- SrHfO₃/LaScO₃ interface, pseudomorphic on LaScO₃(001): a dielectric-dependent hybrid+SOC (remark: this method failed a lab check: barrier for electrons) barrier height for electrons going from SrHfO₃ to LaScO₃ 0.283 eV
- crystalline AuNi on amorphous HfO2 with 7 O/nm² between them: r²SCAN (remark: a learned potential made the glass; this method failed its lab check) effective metal work function 6.237 eV
- P63/mmc V2AlC(0001) on P63/mmc TlInS2(0001): r2SCAN+rVV10 with HSE06 band edges (remark: this method failed a lab check: a barrier's change between two metals on one substrate) n-type SBH 0.28 eV, p-type SBH 0.50 eV
- GaN–amorphous La₀.₆Y₀.₄O₀.₉₁N₀.₃₉ interface: dielectric-dependent PBE0 (remark: a learned potential made the glass) calculated electronic band gap of the insulating layer 3.097 eV
- β-Al0.25Ga1.75O3/β-Ga2O3 on β-Al0.75Ga1.25O3(−201): a dielectric-dependent hybrid+SOC barrier height for electrons going from β-Al₀.₂₅Ga₁.₇₅O₃ to β-Ga₂O₃ -0.176 eV, calculated bandgap of β-Al₀.₂₅Ga₁.₇₅O₃ 5.419 eV, calculated bandgap of β-Ga₂O₃ 5.210 eV
- Cmcm ZrSi(001) on C2/m HgCdO2(100): r2SCAN+rVV10 (remark: this method failed a lab check: work of separation) separation work 2.82 J/m2
- PdSn on CdTe(110): r²SCAN energy per unit interface area 0.71 J/m2
- Cmc21 Si2N2O(010) on Im-3m Ta(100): r2SCAN+rVV10 (remark: this method missed its lab check) out-of-plane ε_∞ of the film 3.27
- monoclinic Ag₂SiS₃ (001) on a cubic InSb (100) substrate: r2SCAN+rVV10 separation work 0.90 J/m2, minimum interfacial distance 2.65 Å, interface dipole potential 0.07 eV
- Ni (001)/BaSO₄ (001) interface: r2SCAN+rVV10 with HSE06 band edges n-type SBH 3.86 eV
- F-43m ZnTe(110) on F-43m CdSe(110): HSE06 (remark: this method missed its lab check) barrier height for electrons going from CdSe to ZnTe 1.54 eV; vs expt.: the interface of ZnTe with CdSe (zincblende): conduction band offset = 1.22 eV (in size, film, type II alignment, x-ray photoelectron spectroscopy)
- Bi in place of Si at the interface of Ti5Si3(0001) on Si(111), 1.95×10¹⁴ per cm²: r²SCAN (remark: a nearly equal site gives another shift; the contact is strongly strained; the reference site may not be converged; an idealized interface; this method failed its lab check) interfacial segregation energy (Si bulk reference) -1.24 eV, energy of segregation to the interface from within Ti₅Si₃ -1.07 eV, partitioning energy (bulk Ti₅Si₃ minus bulk Si) -0.17 eV
- monoclinic Y₂MoO₆ (010) on a fergusonite GdNbO₄ (010) substrate: r2SCAN+rVV10 separation work 2.17 J/m2, minimum interfacial distance 2.31 Å, interface dipole potential -0.05 eV
- amorphous HfSiO₄–crystalline AlV interface, interfacial oxygen 2 nm⁻²: r²SCAN (remark: a learned potential made the glass) Φ_m of the separated electrode 4.289 eV, work of separation with slabs frozen at the interface geometry 1.483 J/m2
- monoclinic BiO₂ (100)/hexagonal perovskite Ba₅Nb₄O₁₅ (0001) junction: r2SCAN+rVV10 with HSE06 band edges barrier height for holes going from BiO₂ to Ba₅Nb₄O₁₅ -0.22 eV, barrier height for electrons going from Ba₅Nb₄O₁₅ to BiO₂ -2.01 eV
- Heusler Co₂MnGe (100) on a rock-salt MgO (100) substrate: r2SCAN+rVV10 (remark: this method failed a lab check: work of separation) separation work 2.03 J/m2